crystal & symmetry & system & theory & remark & result \\
\hline
triclinic Cs$_3$Li$_3$Fe$_3$AsS$_5$ & P1 & intermediate pair & HSE & - & calculated energy gap between occupied and unoccupied states 0.990 eV; total spin moment per cell 26 μB; largest local magnetic moment (spin contribution) 3.642 μB \\
orthorhombic Co$_4$Pd$_3$(110) surface & Immm & 10.5 Å thick & GGA-PBEsol & - & net spin moment 1.16 μ_B/atom \\
orthorhombic CaLa$_3$Te$_4$ & Cmmm & - & r2SCAN+SOC & - & DOS near E$_F$ (about ±0.4 eV) 0.600 states/eV per atom \\
monoclinic TeSe$_2$ & C2 & ultrathin sheet, layer count 2 & r2SCAN+D3(BJ)+SOC & - & hole conductivity effective mass (directional harmonic mean) 0.500 m0 \\
GaAl2PSb2 & Cm & As substituting for P, 1 in 6 & PET-MAD-S 1.6 (machine-learned potential) & - & substitutional energy 0.08 eV \\
tetragonal Zr$_4$FeCu$_3$(110) surface & P4/mmm & 11.3 Å thick & HSE & - & net spin moment 0.25 μ_B/atom \\
rhombohedral V$_3$Ru$_2$Fe$_2$(0001) surface & R$\bar{3}$m & 5.9 Å thick & r2SCAN+rVV10 & doubtful & DOS near E$_F$ (about ±0.2 eV) 0.859 states/eV per atom; DOS spin polarization near E$_F$ -31.51 %; largest local magnetic moment (spin contribution) 2.922 μB \\
tetragonal CaRu$_4$Ge$_6$ & I$\bar{4}$2m & - & MACE-MPA-0 (machine-learned potential) & - & bulk modulus K 126 GPa \\
tetragonal CaMg$_{14}$Zr & P4/mmm & neutral oxygen interstitial, periodic cell with 32 atoms & r²SCAN & - & largest atomic shift in the host crystal 0.042 Å \\
monoclinic ordered GaTe$_{0.25}$Se$_{0.25}$S$_{0.5}$ & Pm & ultrathin sheet, 1L & r2SCAN+D3(BJ) & doubtful & E$_{vac}$ − E$_{VBM}$ 5.54 eV \\
rhombohedral KHoS$_2$(11$\bar{2}$0) surface & R$\bar{3}$m & 6.0 Å thick & GGA-PBEsol & not the ground state & surface formation energy 0.76 J m⁻² \\
monoclinic Ba$_2$Pt$_2$Al$_3$ & C2/m & - & PET-MAD-S 1.6 (machine-learned potential) & - & bulk modulus K 62 GPa \\